Calculated properties

r2SCAN meta-GGA run on HfPt2S2Se4 (space group P3m1), -1.6% biaxial strain in the (0001) plane finished: theoretical direct band gap = 1.267 eV
DFT-LDA run on Pb₂OF₂ (space group P4₂/nmc) (remark: doubtful) finished: m_h* (harmonic average over directions) = 2.970 m_0
DFT (PBEsol) run on Gd₂BaSe₃ (space group P-3m1) (remark: not the ground state) finished: density of electronic states g(E) within roughly 0.2 eV on either side of the Fermi level = 1.049 states/eV per atom, spin polarization P close to the Fermi level = -65.47 %, polycrystalline shear modulus in the Voigt-Reuss-Hill approximation = 36.44 GPa, E_Hill = 91.49 GPa, C11 = 106.0 GPa, C12 = 28.59 GPa
HSE06 hybrid DFT run on Pb₄O₂TeSe (space group Amm2) finished: theoretical direct band gap = 1.752 eV, median of the optical transition energies = 3.519 eV
optB86b-vdW run on VNbS₂Se₂ (space group P-3m1), magnetic moments reversed on every other (0001) plane (remark: doubtful: it includes the strain energy of another functional's geometry) finished: energy relative to the solution obtained from ferromagnetic initial spins = -6.14 meV per V atom
r2SCAN meta-GGA run on Mg2Al (space group P21/m) finished: E_f = 0.04 eV/atom
WC run on CoScC (space group P4₂/mmc), ferromagnetic order (remark: doubtful) finished: total magnetic moment per atom = 0.09 Bohr magnetons per atom
PBEsol+U run on CuHgAlTe3 (space group Cm) finished: m_h* (harmonic average over directions) = 0.135 m_0